Simulation summary

Ce2YH6 (I4/mmm) by r²SCAN (remark: the magnetic order is undecided) => magnetic moment 0.00 μB per atom
NaZnAs (P4/nmm) by r²SCAN => magnetic moment 0.00 μB per atom
FePd3Ge4 (Pm) by PBEsol (remark: the magnetic order is undecided) => magnetic moment 0.00 μB per atom
TiTaBi2 (P-1) by r²SCAN+rVV10 => magnetic moment 0.00 μB per atom
Ba2MoO4 (Pnma) by r²SCAN => magnetic moment 0.00 μB per atom
Mo2Mn2Fe2Si5 (Ibam) by r²SCAN => magnetic moment 0.00 μB per atom
MgIrAs2Se6 (C2/m) by r²SCAN+rVV10 => magnetic moment 0.00 μB per atom
Sr3As2 (Pnma) by r²SCAN => magnetic moment 0.00 μB per atom
HfMo2O5 (P-1) by r²SCAN => magnetic moment 0.00 μB per atom
Cr2W2O9 (R-3c) by r²SCAN => magnetic moment 0.00 μB per atom
RbPO3 (C2/c) by r²SCAN => magnetic moment 0.00 μB per atom
LaTiGe3 (P6_3/mmc) by r²SCAN => magnetic moment 0.00 μB per atom
Pb2HfO4 (Pbam) by r²SCAN+rVV10 => magnetic moment 0.00 μB per atom
GaGeSi2N5 (Cm) by r²SCAN => magnetic moment 0.00 μB per atom
Ti4Mn6GeSi (P-3m1) by PBEsol => magnetic moment 0.00 μB per atom
ScMo2N3 (C2/c) by r²SCAN => magnetic moment 0.00 μB per atom
Li4O (I4_1/amd) by r²SCAN => magnetic moment 0.00 μB per atom
Ba3ZrO5 (P4/nmm) by r²SCAN => magnetic moment 0.00 μB per atom
Bi2WTe5 (P1) by r²SCAN+rVV10 => magnetic moment 0.00 μB per atom
CaBe3O4 (Pca2_1) by r²SCAN => magnetic moment 0.00 μB per atom
Ni2MoS5 (P2/m) by r²SCAN+rVV10 (remark: the magnetic order is undecided) => magnetic moment 0.00 μB per atom
PdGaS3 (Pnnm) by r²SCAN+rVV10 => magnetic moment 0.00 μB per atom
La3MoS6 (Pmc2_1) by r²SCAN+rVV10 => magnetic moment 0.00 μB per atom
Ba5Ti8ReO23 (P1) by r²SCAN+U => magnetic moment 0.00 μB per atom